DFT results

## amorphous InGaZnO4 (cooled at 3 K/ps), In atom (neighbours O at 2.13, 2.24, 2.25, 2.33 and 2.35 Å; H at 1.85 Å; nearest metal Ga at 3.10 Å; 1.85 Å from the defect) at an O vacancy holding one H (charge +1; as H on metal; the missing O was bonded to 3 In; nearest metals In at 1.9 Å, In at 2.2 Å, In at 2.3 Å, Ga at 2.9 Å and Ga at 3.5 Å)
r2SCAN results
remark: such values missed their lab check, which had only other elements; a learned potential made the glass
¹¹⁵In nuclear quadrupole coupling constant (C_Q): -228 MHz
asymmetry parameter η of the electric field gradient tensor: 0.79